Simulation summary

amorphous Ga-Zn-O with Ga:Zn = 1:1, Ga atom (bonded to 4 O; 3.62 Å from the defect) at an O vacancy (charge +2; the missing O was bonded to 2 Ga and 1 Zn; nearest metals Ga at 1.7 Å, Ga at 2.0 Å, Zn at 2.3 Å, Ga at 2.6 Å and Ga at 2.7 Å)
functional: LAK on r2SCAN geometries
remark: such values missed their lab check; a learned potential made the glass
quadrupole coupling C_Q of ⁷¹Ga: -14.5 MHz

diamond-cubic Ge [Fd-3m], As on Ge's site next to a vacancy of Ge, at the measured lattice, charge -2, spin 1/2, about Cs symmetry, nucleus: Ge with 4 Ge at 2.45 to 2.46 Å, 4.28 Å from the atom with the most spin, mean of 2 alike
functional: DD-PBE0 on HSE06 geometries
remark: probably depends on the cell's size; sensitive to the k-mesh; the isotropic part lacks core polarization
isotropic ⁷³Ge hyperfine coupling a: -4.00 MHz
axial ⁷³Ge hyperfine coupling b (A∥ = a + 2b): -1.17 MHz

SiO2(101) (α-cristobalite, 4.9 single silanols/nm²), band of the bend of OH bonded to Si (mixed with the Si-O stretch of OH bonded to Si; the higher in wavenumber of 2 such; one mode per cell) at the reacting site before the step O-HfCl3* + NH3 → O-HfCl2(NH2)* + HCl (earlier: HfCl4 binds at O-H and loses Cl as HCl), supercell cross-section 1.6 nm²
functional: r2SCAN+rVV10
remark: not checked against measurements
infrared intensity (per cell, field normal to the surface): 59 km/mol

As-doped γ-InSe (space group R3m), 3.12% As on the Se sublattice, 5.3×10²⁰ cm⁻³, 3D bulk layered phase, charge-neutral ordered dopants, site bonded to 3 In, lower half of its layer along z, undoped r2SCAN+rVV10 cell, 3m dopant site, no spin-orbit
functional: LAK on r2SCAN+rVV10 geometries
remark: the same calculation in HSE06 missed its lab check; another form is close in energy, and other methods may prefer it; the mass is rough, as the band is strongly mixed
optical effective mass of the holes: 0.577 m_e
unscreened plasma energy: 1.13 eV

substitutional Sn on Si sites at the (131) twin boundary of C54-TiSi2, one solute per 0.73 nm² of boundary, lattice parameters ordered a < b < c
functional: RPBE
remark: not checked against measurements
segregation energy from a substitutional site in bulk TiSi2 (negative if bound) (most stable site): -0.13 eV

B in-diffusion saddle point for the mixed Co–Si termination of CoSi2(110), boron coverage 1.2 nm⁻², connecting the most favorable sites on the surface and at most 2.15 Å beneath it
functional: rev-vdW-DF2
vibrational frequency of B in the fixed host (lower of two modes across the path): 487 cm⁻¹
vibrational frequency of B in the fixed host (higher of two modes across the path): 723 cm⁻¹

gaseous CH2NH2, name: aminomethyl radical
functional: binary-encounter-Bethe (BEB) theory on G0W0 levels//ωB97X-D3(BJ)
remark: this method missed its lab check
peak total electron-impact ionization cross section: 5.91 Å²

AlAs, Mg at an interstitial site, charge state +2
functional: PBEsol (partly with r2SCAN force constants) + T-matrix
remark: not checked against measurements; the defect's scattering is probably a little low; a charged defect's resonance can depend on the cell's size
lowest resonant phonon-scattering frequency (sharp or broad, from the scattering phase shifts): 4.0 THz

amorphous phase of Hf2Si2O5N2, reaction Hf-O + HBr → Hf-Br + H-O of one molecule with one Hf-O bond, O bound to 3 Hf is displaced from Hf with 5 O and 2 N ligands, at a single representative 2.09 Å bond forming Hf–O–Hf angles of 99° and 132°
functional: rev-vdW-DF2 on r2SCAN+rVV10 geometries
remark: the same calculation in r2SCAN+rVV10 missed its lab check on reaction energies; a learned potential made the glass; other bonds change too; the search is unsure in glasses with a metal; the molecule splits at another bond first; the attacked bond doesn't fully break
reaction energy (from the free gas and the empty glass, negative if favourable): 1.87 eV

bixbyite In2O3 [Ia-3], Te-on-O substitution, charge +1, spin 1/2, about C1 symmetry, nucleus: Te with 1 O at 2.25 Å and 4 In at 2.55 to 3.06 Å, part of the defect and with the most spin
functional: HSE
remark: this charge is never the stable one; the isotropic part lacks core polarization; in a test radical the isotropic part was over 25% off the all-electron value
isotropic ¹²⁵Te hyperfine coupling a: -1703 MHz
axial ¹²⁵Te hyperfine coupling b (A∥ = a + 2b): -403 MHz

N on O's site near the interface of amorphous Al2O3 on amorphous InGaZnO4, 6.6 Å into the amorphous InGaZnO4 from interface 2
functional: r²SCAN
remark: one site in one model; a metastable level in HSE06; the glass itself may hold the carrier; includes a wider rearrangement of the stack; an unsure charge correction; its depth differs with its charge; the same calculation in HSE06 missed its lab check
transition level above valence band of amorphous InGaZnO4 (+3/+2): 1.25 eV
transition level above valence band of amorphous InGaZnO4 (+2/+1): 1.18 eV

MoCp2Cl2 adsorbed on Mo(110) precovered with 1.7 (Cp) per nm², cell cross-section 1.75 nm^2
functional: rev-vdW-DF2
remark: this method missed its lab check on clean surfaces; an adsorbed state may be short-lived; it may split as it lands
change in adsorption energy from the clean surface (positive if weaker): 0.73 eV

(001)-oriented anatase TiO2 after surface hydroxylation (4.7 × 10¹⁴ terminal OH groups/cm²), C atom (in C2H8N, which has no bond to the surface; bonded to 3 H and N; one of 2 alike) of reacted HNMe2 (turned into C2H8N (with H from the slab, with no bond to the surface)), surface coverage 0.78 nm⁻²
functional: r2SCAN+rVV10
remark: the real surface's full reconstruction is left out; other products may be lower
bond length C-H: 1.09 Å
bond length C-N: 1.48 Å
height above the adsorbate-free surface's top heavy atom: 2.5 Å

penetration of atomic nitrogen into the silicon-terminated (10-12) surface of NbSi2, 5 N adatoms per cell (4.9 per nm²), the least tightly bound one going from its lowest-energy adsorbed state to its lowest-energy absorbed state up to 2.15 Å deep, the rest staying on the surface
functional: rev-vdW-DF2
remark: not checked against measurements
overall barrier (without zero-point energy): 1.12 eV
zero-point correction to the barrier: -0.04 eV
rate prefactor (300 °C): 1.1e+13 s⁻¹

cassiterite (SnO2), Ga–Sb complex (Ga_Sn–Sb_Sn), charge +1, spin 1/2, about Cs symmetry, nucleus: Ga with 6 O at 1.96 to 2.16 Å, part of the defect, 2.16 Å from the atom with the most spin
functional: HSE
remark: the isotropic part lacks core polarization
isotropic ⁶⁹Ga hyperfine coupling a: -32.0 MHz
axial ⁶⁹Ga hyperfine coupling b (A∥ = a + 2b): 0.66 MHz

fluorinated monoclinic ZrO2(-111) surface at a F coverage of 18.0 nm⁻², reaction Zr* + 4 F* + 2 SiBr4(g) → Zr vacancy + ZrF2Br2(g) + 2 SiFBr3(g) at a top Zr atom (originally bonded to 6 F; already out on the surface, 6.4 Å from its lattice site), restructured surface, 1.33 nm² supercell
functional: ωB97M-V//r2SCAN+rVV10
remark: r2SCAN+rVV10 missed its lab check on which materials etch; the surface has many rebuilt forms, and lower ones may exist; the surface is metastable, as it has a lower form
overall reaction energy per atom removed: 1.89 eV

H-decorated V_Si near the HfSiO4/Si(001) interface, 3.1 Å deep in Si, interface 1, top HfSiO4/Si(001) interface
functional: HISS
remark: one site in one model; shallow levels aren't counted; includes a wider rearrangement of the stack; its depth differs with its charge
stable charge with the Fermi level at the VBM of Si: 1 e
stable charge with the Fermi level at the CBM of Si: -1 e

protonolysis reaction RhCl3(g) + CH3SH(g) → Rh(CH3S)Cl2(g) + HCl(g)
functional: ωB97M-V//ωB97X-D3(BJ)
remark: this method missed its lab check on activation energies; a ground state's spin is unsure
activation enthalpy at 298 K (from separated reactants, triplet path): -57.8 kJ/mol

gas-phase ligand exchange Co(Me-amd)2 + SiH2Cl2 → Co(Me-amd)Cl + SiH2ClN(C(CH3)(NCH3))(CH3), Me-amd: N,N'-dimethylacetamidinate
functional: ωB97X-D3(BJ)
transition-state entropy at 298 K and 1 bar (relative to the separated reactants, quartet path, step 2 of 2): -201.6 J/(mol K)
zero-point contribution to the transition-state enthalpy (relative to the separated reactants, quartet path, step 2 of 2): 11.0 kJ/mol

amorphous Si2N2O surface with NH2, OH and NH densities of 1.7, 3.4 and 3.4 nm⁻², respectively, Hf atom (bonded to 4 I, and to O of the surface) of intact adsorbed HfI4, surface coverage 0.85 nm⁻²
functional: r2SCAN ΔSCF on r2SCAN+rVV10 geometries
remark: its lab check passed, but had no case like this; one small patch, and a learned potential made the glass; the surface is metastable, as it has a lower form; its calibration, in a metal, may not carry over; a bond of the surface opens; less sure for a transition metal in a compound
core-level Hf 4f7/2 binding energy (from the vacuum level of the adsorbate-free surface, calibrated to one measured line): 21.08 eV

hydrogen-terminated GaN(000-1) surface, neutral S atom on N's site, θ(H) = 3/4, in-plane cell area 1.05 nm²
functional: RPBE//r2SCAN+rVV10
remark: r2SCAN+rVV10 missed its lab check; includes a rearrangement of the surface; its electronic state is in doubt; other bonds change too; the polar slab has an unscreened field
segregation energy from the fifth atomic layer to the top atomic layer (a covered site) (negative if favourable): -1.64 eV

intermediate of the gas-phase ligand exchange Mo(CH2CHCH2)Cp(CO)2 + Al(CH3)3 → Mo(CH3)Cp(CO)2 + Al(CH2CHCH2)(CH3)2, in the singlet state, with the new bonds and those yet to be cleaved
functional: ωB97X-D3(BJ)
Mo-C distance (bond that the reaction breaks): 2.39 Å
Mo-C Mayer bond order (bond that the reaction breaks): 0.61
Al-C distance (bond that the reaction breaks): 2.21 Å
Al-C Mayer bond order (bond that the reaction breaks): 0.41
Mo-C distance (bond that the reaction forms): 2.33 Å
Mo-C Mayer bond order (bond that the reaction forms): 0.78

α-quartz GeO2 [P3121], Y-on-Ge substitution, charge +2, spin 3/2, about C1 symmetry, nucleus: O with 1 Ge at 1.79 Å, with the most spin
functional: PBEsol on HSE06 geometries
remark: a lower, rearranged state exists; a state with opposed spins is lower; the ground state is unsure
isotropic ¹⁷O hyperfine coupling a: -6.85 MHz
axial ¹⁷O hyperfine coupling b (A∥ = a + 2b): -33.6 MHz
quadrupole coupling eQVzz/h of ¹⁷O: -9.90 MHz
net spin on the atom (in its Voronoi cell): 1.016 electrons

single interstitial In atom in a-TaB2, largest-void insertion with ionic relaxation, mean of the per-site values
functional: r²SCAN
remark: not checked against measurements; a learned potential made the glass
solution energy (against bulk In): 3.74 eV